Calculated properties

We ran GGA-PBEsol on the hcp Ru(0001) / Mo-terminated W5Si3-type Mo5Si3(110) junction (stack order bottom → top, 16:3 coincidence-lattice match, strained by at most 1.3%, twist angle 9° between consecutive crystals' close-packed rows) (remark: the same calculation in r2SCAN missed its lab check; an idealized interface; a lower structure may exist) and found that its work of adhesion (between the lower Ru and the upper Mo5Si3) is 5.16 J/m². When the coincidence interface of Cu(111) with Ta-terminated rock-salt TaN(111) (domain-matched at 13:9 surface unit cells, 13.9° twist, TaN carrying strains of -2.3% and -2.3%) is calculated with RPBE (remark: the same calculation in r2SCAN missed its lab check; an idealized interface; the partner has distorted), the work of adhesion is 3.34 J/m². We ran GGA-PBEsol on the CsCl-type RuAl(110) / Si-terminated fluorite CoSi2(111) junction (listed from the bottom up, strained by up to 2.1%, each crystal's close-packed rows turned from the last one's by 9°) (remark: the same calculation in r2SCAN missed its lab check; an idealized interface) and found that its work of adhesion (between the lower RuAl and the upper CoSi2) is 3.49 J/m². We ran r²SCAN on the bcc Mo(001) / fcc Ir(001) junction (stack order bottom → top, 10:13 coincidence-lattice match, strained by at most 0.8%, twist angle 15° between consecutive crystals' close-packed rows) (remark: this method missed its lab check; an idealized interface; it has moments that may be an artifact) and found that its work of adhesion (between the lower Mo and the upper Ir) is 5.17 J/m². When the C54 TiSi2(001) / 4 atomic planes of bcc Mo(110) / C54 TiSi2(001) junction (bottom/middle/top, coincidence cell of 4:11:4 surface cells, strained by ≤ 2.6%, close-packed rows at 13° (middle vs bottom) and 13° (top vs middle), c > b > a) is calculated with r²SCAN (remark: this method missed its lab check; an idealized interface), the work of adhesion (between the Mo and the upper TiSi2) is 4.10 J/m². We ran GGA-PBEsol on the bcc Mo(110) / 7 atomic planes of Ta-terminated rock-salt TaN(111) / fcc Cu(111) junction (listed from the bottom up, matched at 10:9:12 surface cells, strained by up to 3.8%, each crystal's close-packed rows turned from the last one's by 0° then 29°) (remark: the same calculation in r2SCAN missed its lab check; an idealized interface; a lower structure may exist) and found that its work of adhesion (between the lower Mo and the TaN) is 6.13 J/m² and its work of adhesion (between the TaN and the upper Cu) is 4.16 J/m². We ran RPBE on the Al-terminated θ-CuAl2(110) / 11 atomic planes of Ta-terminated rock-salt TaN(111) / Al-terminated θ-CuAl2(110) junction (layers named in order from the bottom, domain matching 3:7:3 in surface cells, strain within 2.1%, close-packed rows offset in azimuth by 17° then 17° relative to the preceding layer) (remark: the same calculation in r2SCAN missed its lab check; an idealized interface; a lower structure may exist) and found that its work of adhesion (between the TaN and the upper CuAl2) is 3.06 J/m². We ran GGA-PBEsol on the bcc Mo(110) / Si-terminated fluorite CoSi2(111) junction (stack order bottom → top, 12:7 coincidence-lattice match, strained by at most 1.7%, twist angle 24° between consecutive crystals' close-packed rows) (remark: the same calculation in r2SCAN missed its lab check; an idealized interface) and found that its work of adhesion (between the lower Mo and the upper CoSi2) is 3.92 J/m². We ran GGA-PBEsol on the hcp Ru(0001) / 7 atomic planes of bcc Ta(110) / hcp Ru(0001) junction (listed from the bottom up, matched at 11:9:11 surface cells, strained by up to 0.1%, each crystal's close-packed rows turned from the last one's by 5° then 5°) (remark: the same calculation in r2SCAN missed its lab check; an idealized interface) and found that its work of adhesion (between the Ta and the upper Ru) is 5.50 J/m². We ran rev-vdW-DF2 on the C54 TiSi2(001) / one sheet of graphene / C54 TiSi2(001) junction (listed from the bottom up, matched at 1:4:1 surface cells, strained by up to 1.8%, each crystal's close-packed rows turned from the last one's by 29° then 29°, with a the shortest axis and c the longest, taking the sheet's zigzag rows) (remark: the same calculation in r2SCAN missed its lab check; an idealized interface) and found that its work of adhesion (between the graphene and the upper TiSi2) is 0.54 J/m². We ran RPBE on the RuSi(110) (CsCl-type) / TaN(111) (rock-salt, 7 atomic layers, Ta-terminated) / RuSi(110) (CsCl-type) stack (layers named in order from the bottom, domain matching 8:11:8 in surface cells, strain within 3.6%, close-packed rows offset in azimuth by 8° then 8° relative to the preceding layer) (remark: the same calculation in r2SCAN missed its lab check; an idealized interface) and found that its work of adhesion (between the TaN and the upper RuSi) is 3.56 J/m². We ran r²SCAN on the Al-terminated θ-CuAl2(110) / 7 atomic planes of N-terminated rock-salt TiN(111) / Al-terminated θ-CuAl2(110) junction (layers named in order from the bottom, domain matching 7:19:7 in surface cells, strain within 1.8%, close-packed rows offset in azimuth by 10° then 10° relative to the preceding layer) (remark: this method missed its lab check; an idealized interface; a layer is distorted or partly rebuilt; a lower structure may exist) and found that its work of adhesion (between the TiN and the upper CuAl2) is 2.69 J/m². We ran rev-vdW-DF2 on the Si-terminated fluorite CoSi2(111) / one sheet of graphene / Si-terminated fluorite CoSi2(111) junction (listed from the bottom up, matched at 3:7:3 surface cells, each crystal's close-packed rows turned from the last one's by 11° then 11°, the two leads aligned, taking the sheet's zigzag rows) (remark: the same calculation in r2SCAN missed its lab check; an idealized interface) and found that its work of adhesion (between the graphene and the upper CoSi2) is 0.35 J/m². When the W-terminated WC-type WC(0001) / bcc W(110) junction (listed from the bottom up, matched at 14:15 surface cells, strained by up to 1.4%, close-packed rows parallel) is calculated with RPBE (remark: the same calculation in r2SCAN missed its lab check; an idealized interface), the work of adhesion (between the lower WC and the upper W) is 5.26 J/m². When the CsCl-type NiAl(110) / CsCl-type IrAl(110) junction (ordered bottom → top, strained ≤2.3%, close-packed directions in parallel) is calculated with RPBE (remark: the same calculation in r2SCAN missed its lab check; an idealized interface), the work of adhesion (between the lower NiAl and the upper IrAl) is 3.12 J/m². When the D023 Al3Zr(114) / 4 atomic planes of hcp Ru(0001) / D023 Al3Zr(114) junction (aligned leads, parallel close-packed directions, layers given bottom to top with 2, 18 and 2 surface cells, strained no more than 3%) is calculated with RPBE (remark: the same calculation in r2SCAN missed its lab check; an idealized interface; a lower structure may exist), the work of adhesion (between the Ru and the upper Al3Zr) is 3.64 J/m².